Formula; Space group; Functional; Density of states within about 0.2 eV of the Fermi level [states/eV per atom]; Mean Fermi velocity [10⁵ m/s]
GaAlAs2; R-3m; r²SCAN+rVV10; 0.483; 7.293